| compound | space group | system | functional | E_vac − EF [eV] |
|---|---|---|---|---|
| Ta2WGe3Si3 | C2 | (001) surface, 19.8 Å film | r²SCAN+D3(BJ) | 4.19 |
| Sc₄IrBi₂(101) | I4/mcm | 12.3 Å thick film | SOGGA | 3.61 |
| Nb₅VW₄(101) | P4/mmm | 12.5 Å thick film | hybrid DFT (HSE06) | 3.78 |
| BaIrP(010) | Cmce | 7.7 Å thick film | DFT (PBEsol) | 3.98 |
| IrCoNiAl₃(010) | Amm2 | 4.1 Å thick film | DFT (r2SCAN) | 4.90 |
| Ti₂Ru₄PtAl₃(11-20) | R3m | 8.5 Å thick film | vdW-DF2 | 4.91 |
| CaRhCoP₂(100) | I-4m2 | 5.8 Å thick film | DFT (r2SCAN) | 4.20 |
| Sr5Ca | Pmmn | (010) surface, 18.7 Å film | HISS | 2.63 |
| Mg₆IrPd₂(0001) | P-3m1 | 8.5 Å thick film | optB86b-vdW | 3.22 |
| MgAuIn | - | (110) film, about 9 Å thick, with Ag for the outermost Au | DFT (PBEsol) | 4.10 |
| PdAuAg(100) | C2 | 6.9 Å thick film | hybrid DFT (HSE06) | 4.88 |
| HfTiV₂O₈(100) | Cmmm | 9.7 Å thick film | r²SCAN+rVV10 | 6.36 |